Calculated properties

| Formula | Case | Method | Remark | log10(r_net / s⁻¹) per site at 150 °C, competing reactions neglected | log10(r_net / s⁻¹) per site at 250 °C, competing reactions neglected | log10(r_net / s⁻¹) per site at 350 °C, competing reactions neglected |
|---|---|---|---|---|---|---|
| a-Al2O3 (7.2 OH/nm²) | reaction [CH3O3S]* + Mo(CO)6 → [CH3O3S]Mo(CO)5* + CO at a full inhibitor layer of methanesulfonic acid (bound by MeSO3H + OH* → CH3SO3* + H2O; 3.6 per nm²), less one molecule per cell,, 1.11 nm² supercell, gas pressure 10 Pa | transition-state theory on r²SCAN+rVV10 | not checked against measurements; one patch of a glass that a learned potential made; the slab has a lower form; with estimated vibrations | -9.4 | -7.5 | -6.3 |
| a-SiO2 (4.1 OH/nm²) | reaction O-[C3H9Si]* + ZnEt2 → O-ZnEt* + [C3H9Si]Et (ZnEt2 = diethylzinc) at a full inhibitor layer of (dimethylamino)trimethylsilane (bound by SiMe3(NMe2) + H* → SiC3H9* + C2H7N; 2.8 per nm²), 1.45 nm² supercell, gas pressure 10 Pa | transition-state theory on ωB97M-V//r²SCAN+rVV10 | not checked against measurements; one patch of a glass that a learned potential made; the slab has a lower form; with estimated vibrations | -18.4 | -15.2 | -13.0 |
| bare W(110) | reaction Hf(MeCp)2Me(OMe) → C14H19HfO* + H* (by C-H scission; Hf(MeCp)2Me(OMe) = methoxo(methyl)bis(methylcyclopentadienyl)hafnium) at a full inhibitor layer of ethanol (bound by EtOH → C2H5O* + ½ H2; 6.7 per nm²), 1.48 nm² cell, gas at 10 Pa | transition-state theory on optB88-vdW//r²SCAN+rVV10 | not checked against measurements; a product has no bond to the surface, and might desorb; an unconfirmed saddle; assumes that the H is carried off; its electronic state is in doubt; the inhibitors move aside, over an unknown barrier; with estimated vibrations | -27.0 | -22.7 | -19.7 |
| amorphous Si3N4 surface with 4.3 NH2 nm⁻² and 4.3 NH nm⁻² | reaction [C5HF6O2]* + Ru(EtCp)2 → EtCp* + [C5HF6O2]Ru(EtCp) (Ru(EtCp)2 = bis(ethylcyclopentadienyl)ruthenium) at a full inhibitor layer of hexafluoroacetylacetone (enol) (bound by Hhfac + NH2* → C5HO2F6* + NH3; 1.7 per nm²), less one molecule per cell,, 1.16 nm² supercell, gas pressure 10 Pa | transition-state theory on r²SCAN+rVV10 | not checked against measurements; from a constrained structure, not a true saddle; its edge-sharing tetrahedra may be unusually reactive; one patch of a glass that a learned potential made; the final products' energy is unknown; the slab has a lower form; with estimated vibrations | -56.8 | -46.2 | -39.0 |